Calculated properties

Crystal  Symmetry  Case  Functional  Remark  Result
Co2Si-type Ni₂Ge  -  r2SCAN structure, axes b < a < c  PBEsol + Boltzmann transport with a constant relaxation time  the same calculation in r2SCAN missed its lab check on Hall coefficients for a constant mean free path; the mean Hall coefficient's sign depends on the scattering that is assumed  ordinary weak-field Hall coefficient at 295 K (negative if electron-like) (field along a) 0.905 ×10⁻¹⁰ m³/C; ordinary weak-field Hall coefficient at 295 K (negative if electron-like) (field along b) -2.61 ×10⁻¹⁰ m³/C; ordinary weak-field Hall coefficient at 295 K (negative if electron-like) (field along c) 2.78 ×10⁻¹⁰ m³/C; ordinary weak-field Hall coefficient at 295 K (negative if electron-like) (averaged over directions) 0.357 ×10⁻¹⁰ m³/C
CsCl-type AuLu  -  r2SCAN structure  r2SCAN + SOC + Boltzmann transport with a constant mean free path  the same calculation in r2SCAN missed its lab check  ordinary weak-field Hall coefficient at 295 K (negative if electron-like) 0.642 ×10⁻¹⁰ m³/C
A15 GaMo₃  -  r2SCAN structure  r2SCAN + SOC + Boltzmann transport with a constant mean free path  the same calculation in r2SCAN missed its lab check  ordinary weak-field Hall coefficient at 295 K (negative if electron-like) -2.21 ×10⁻¹⁰ m³/C
LuPd2Si  Pnma  r2SCAN structure, axes c < b < a  r2SCAN + Boltzmann transport with a constant relaxation time  this method missed its lab check on Hall coefficients for a constant mean free path; so anisotropic that a polycrystal's value can lie far from the mean  ordinary weak-field Hall coefficient at 295 K (negative if electron-like) (field along a) -10.1 ×10⁻¹⁰ m³/C; ordinary weak-field Hall coefficient at 295 K (negative if electron-like) (field along b) -4.45 ×10⁻¹⁰ m³/C; ordinary weak-field Hall coefficient at 295 K (negative if electron-like) (field along c) -4.84 ×10⁻¹⁰ m³/C; ordinary weak-field Hall coefficient at 295 K (negative if electron-like) (averaged over directions) -6.47 ×10⁻¹⁰ m³/C